DFT results

At the DFT-r2SCAN level, CaLi$_2$P$_2$O$_7$ (R32) shows an electron effective mass m$_n$* (density of states) of 0.61 m_0, an electron effective density of states (Nc) at 300 K of 1.2e+19 cm⁻³, an energy separation to the next conduction band of 1.99 eV, a hole effective mass m$_p$* of 3.3 m_0, a hole DOS mass m$_{dh}$ of 7.0 m_0 and a valence band effective density of states N$_v$ at 300 K of 4.6e+20 cm⁻³.

At the DFT-r2SCAN level, Zn$_3$La$_3$Ge$_2$SbO$_{14}$ (P321) shows an electron effective mass m$_n$* (density of states) of 0.47 m_0, an electron effective density of states (Nc) at 300 K of 8e+18 cm⁻³, an energy separation to the next conduction band of 1.29 eV, a hole effective mass m$_p$* of 5.7 m_0, a hole DOS mass m$_{dh}$ of 8.0 m_0 and a valence band effective density of states N$_v$ at 300 K of 5.7e+20 cm⁻³.

At the DFT-r2SCAN level, VMo$_2$Si (vanadium molybdenum silicide) (Ama2) shows an absorption cross section per unit volume of a small sphere in water from 400 to 700 nm of 8.3 μm²/μm³ and an absorption cross section per unit volume of a small sphere in water from 700 to 1350 nm of 3.1 μm²/μm³.

At the DFT-r2SCAN level, Zr$_4$W$_2$Ga$_3$C$_3$ (zirconium tungsten gallium carbide) (C2/c) shows a calculated bandgap energy of 0.00 eV.

At the DFT-r2SCAN level, ordered CaIn$_{0.25}$Ga$_{0.75}$ (Pmm2) shows a 5s orbital population per In atom (occupied states) of 1.4, an In 5s-band center vs. E$_F$ (occupied states) of -5.48 eV, a 5p orbital population per In atom (occupied states) of 2.9, an In 5p-band center vs. E$_F$ (occupied states) of -1.76 eV, a 4s orbital population per Ga atom (occupied states) of 1.4 and a Ga 4s-band center vs. E$_F$ (occupied states) of -5.93 eV.

According to r²SCAN shifted to the HSE06 gap, Y$_2$SrSi$_3$O$_{10}$ (P2$_1$/m) has an E$_{onset}$ (direct absorption, α = 1/μm) of 6.97 eV, a calculated excess of the optical onset over the energy gap of 0.52 eV, an E$_{onset}$ (direct absorption, α = 10/μm) of 7.85 eV, an α$_{dir}$(589 nm) of 0.00 per μm and a theoretical maximum power conversion efficiency of a 0.5 μm thick solar cell from direct absorption of 0.0 %.

According to DFT-r2SCAN, NiIr$_2$Pt intermetallic (I$\bar{4}$m2) has an optical dielectric constant (real part, 633 nm) of -23 and an imaginary permittivity ε″ at 633 nm of 42.

According to DFT-r2SCAN, Ba$_2$BiIrO$_6$ (barium bismuth iridium oxide) (Fm$\bar{3}$m) has a V/N of 15.3 Å3/atom.

According to r²SCAN+rVV10, C$_{24}$H$_{40}$O$_2$ (P$\bar{1}$) has an average volume of carbon atoms by Bader partitioning of 8.3 Å3, an average volume of hydrogen atoms by Bader partitioning of 6.9 Å3 and an average volume of oxygen atoms by Bader partitioning of 14.1 Å3.

At the DFT-r2SCAN level, Sr3Pd3Zn8 (Immm) shows a g(E$_F$) of 0.40 per eV per atom.

According to DFT-r2SCAN, RbC$_3$O$_3$ (C2/m) has an electric field gradient V$_{zz}$ at Rb of 6.60 ×10²¹ V/m², an electric field gradient asymmetry η at the rubidium nucleus of 0.58, a size of the Rb NMR quadrupolar coupling C$_Q$ of 21.3 MHz and a highest Rb NQR frequency of 11.2 MHz.

At the DFT-r2SCAN level, MnCu$_4$Si$_2$S$_7$ (C2) shows an elastic tensor component C$_{46}$ of -1.2 GPa.